Crystal & Space group & Method & Result \\
\hline
NbNi3 & P21/m & r²SCAN & net magnetization 0.00 μ_B/atom \\
TlCaSn2(SO4)6 & R3 & r2SCANh & enthalpy of formation -1.60 eV/atom \\